Calculated properties

compound	symmetry	case	theory	remark	result
ordered PbS0.9Se0.1	C2/m, No. 12	+4.5% strain along the [001] axis, no transverse cell relaxation	GGA-PBEsol	-	elastic strain energy 14.98 meV per atom; stress along the uniaxial loading direction (positive for tension) 4.014 GPa
Pb5Se3Te2	C2/m	-2.4% biaxial strain in the (0001) plane, other dimensions held	PET-OMat-S (machine-learned potential)	-	elastic strain energy 11.07 meV per atom; half-trace of the in-plane stress tensor (compression negative) -2.381 GPa
MgCd2PAs	P3m1	+3.6% uniaxial strain along [11-20], other dimensions held	GGA-PBEsol	-	elastic strain energy 7.634 meV per atom; stress along the uniaxial loading direction (positive for tension) 3.290 GPa
MoVC2	Pmma, No. 51	(010) plane strained biaxially by +1%	PET-MAD-S 1.6 (machine-learned potential)	-	elastic strain energy 4.055 meV per atom; half-trace of the in-plane stress tensor (compression negative) 6.447 GPa
Ta2N	P-31m	-1.2% uniaxial strain along [0001]	PET-OMat-S (machine-learned potential)	-	elastic strain energy 1.760 meV per atom; stress along the uniaxial loading direction (positive for tension) -3.391 GPa
ordered InSe0.5S0.5	R3m, No. 160	+1.5% strain along the [0001] axis, no transverse cell relaxation	PET-OMat-S+D3(BJ) (machine-learned potential)	-	elastic strain energy 0.593 meV per atom; stress along the uniaxial loading direction (positive for tension) 0.451 GPa
RuCo2Si6	P-3m1, No. 164	(11-20) biaxial strain, ε_∥ = +2%, ε_⊥ = 0	MACE-MPA-0 (machine-learned potential)	-	elastic strain energy 12.30 meV per atom; half-trace of the in-plane stress tensor (compression negative) 6.870 GPa
antifluorite Li2Se	Fm-3m	+1% biaxial strain in the (110) plane	SevenNet-l3i5 (machine-learned potential)	-	elastic strain energy 0.830 meV per atom; half-trace of the in-plane stress tensor (compression negative) 0.707 GPa
cubic GaAs	-	shear strain of +4.5% between the [110] and [001] directions	optB88-vdW	-	elastic strain energy 7.460 meV per atom; τ_shear 2.209 GPa
B2S2Te	I41md	-2.4% uniaxial strain along [110]	GGA-PBE	-	elastic strain energy 4.011 meV per atom; stress along the uniaxial loading direction (positive for tension) -3.157 GPa
ordered GeS0.5Se1.5	C2, No. 5	(100) plane strained biaxially by +1%	SevenNet-0 (machine-learned potential)	-	elastic strain energy 0.219 meV per atom; half-trace of the in-plane stress tensor (compression negative) 0.123 GPa
wurtzite CdS	P63mc, No. 186	ε_[11-20] = +1%, uniaxial	GGA-PBEsol	-	elastic strain energy 0.310 meV per atom; stress along the uniaxial loading direction (positive for tension) 0.489 GPa
Cd4Se3Te	P3m1	+2.4% biaxial strain in the (0001) plane, other dimensions held	PET-OMAD-S (machine-learned potential)	-	elastic strain energy 10.83 meV per atom; half-trace of the in-plane stress tensor (compression negative) 2.324 GPa
Ti2CuAl	P4/mmm, No. 123	(001) plane strained biaxially by -1%	PET-OMAD-S (machine-learned potential)	-	elastic strain energy 0.884 meV per atom; half-trace of the in-plane stress tensor (compression negative) -0.833 GPa
ordered In0.75Ga0.25Te0.5Se0.5	P3m1, No. 156	(0001) plane strained biaxially by -1.2%	r2SCAN+rVV10	-	elastic strain energy 2.235 meV per atom; half-trace of the in-plane stress tensor (compression negative) -0.974 GPa
InGa2AlAs4	P-4m2	-3.6% uniaxial strain along [100]	GGA-PBEsol	-	elastic strain energy 10.27 meV per atom; stress along the uniaxial loading direction (positive for tension) -3.869 GPa
LiF	Fm-3m, No. 225	(001) biaxial strain, ε_∥ = +1%, ε_⊥ = 0	RPBE+D3	-	elastic strain energy 0.050 meV per atom; half-trace of the in-plane stress tensor (compression negative) 1.240 GPa
Pb6S3Se2Te	P2/m, No. 10	-3% strain along the [100] axis, no transverse cell relaxation	PET-OMat-S (machine-learned potential)	-	elastic strain energy 6.662 meV per atom; stress along the uniaxial loading direction (positive for tension) -2.465 GPa
Ni5Al3	Cmmm, No. 65	(001) plane strained biaxially by -2%	GGA-PBEsol	-	elastic strain energy 9.058 meV per atom; half-trace of the in-plane stress tensor (compression negative) -6.439 GPa
B20 NiSi	P213	+1.2% uniaxial strain along [111]	MACE-MPA-0 (machine-learned potential)	-	elastic strain energy 0.887 meV per atom; stress along the uniaxial loading direction (positive for tension) 2.093 GPa
Mg3PAs	Cmme	+2.4% uniaxial strain along [001], other dimensions held	PET-OMAD-S+D3(BJ) (machine-learned potential)	-	elastic strain energy 4.131 meV per atom; stress along the uniaxial loading direction (positive for tension) 2.525 GPa
cryolite-type Na3ScCl6	-	(001) plane strained biaxially by -1.6%	PET-OMAD-S (machine-learned potential)	-	elastic strain energy 1.818 meV per atom; half-trace of the in-plane stress tensor (compression negative) -0.786 GPa
2H-SiC	P63mc	+2.4% biaxial strain in the (10-10) plane	MS2	-	elastic strain energy 19.71 meV per atom; half-trace of the in-plane stress tensor (compression negative) 12.82 GPa
SnSi6Ge7	C2, No. 5	(100) plane strained biaxially by -1%	GGA-PBEsol	-	elastic strain energy 2.098 meV per atom; half-trace of the in-plane stress tensor (compression negative) -1.538 GPa
AuCuSn2	C2/m, No. 12	ε_[001] = -3%, uniaxial	GGA-PBE	doubtful	elastic strain energy 8.083 meV per atom
GeBi4Te7	P-3m1, No. 164	shear strain of +6.75% between the [11-20] and [1-100] directions	GFN1-xTB (tight binding)	-	elastic strain energy 11.07 meV per atom; τ_shear 1.704 GPa
rock-salt TiN	Fm-3m, No. 225	shear strain of +1.5% between the [001] and [110] directions	MEAM (force field)	-	elastic strain energy 1.229 meV per atom; τ_shear 2.751 GPa
ordered W0.5Mo0.5O3	P21, No. 4	(001) biaxial strain, ε_∥ = +2%, ε_⊥ = 0	SevenNet-0 (machine-learned potential)	-	elastic strain energy 7.444 meV per atom; half-trace of the in-plane stress tensor (compression negative) 4.259 GPa
rhombohedral BaTiO3	R3m	+0.8% biaxial strain in the (10-10) plane	GGA-PBE	-	elastic strain energy 0.604 meV per atom; half-trace of the in-plane stress tensor (compression negative) 1.026 GPa
Al6As5Sb	P3m1, No. 156	(0001) plane strained biaxially by +0.5%	PET-MAD-S 1.6 (machine-learned potential)	-	elastic strain energy 0.486 meV per atom; half-trace of the in-plane stress tensor (compression negative) 0.674 GPa
antifluorite K2PtBr6	-	(001) plane strained biaxially by +3%	GGA-PBEsol	-	elastic strain energy 3.483 meV per atom; half-trace of the in-plane stress tensor (compression negative) 0.555 GPa
2H-Ge	-	(10-10) biaxial strain, ε_∥ = -2.4%, ε_⊥ = 0	GGA-PBEsol	-	elastic strain energy 14.78 meV per atom; half-trace of the in-plane stress tensor (compression negative) -4.597 GPa